When the Zn_Al defect in Pb2AlTaO6 (Fm-3m) (1 out of 4) is calculated with HSE06 hybrid DFT, the calculated max. energy gap near EF is 3.862 eV and the calculated energy separation between the highest filled and lowest empty states is 0.000 eV.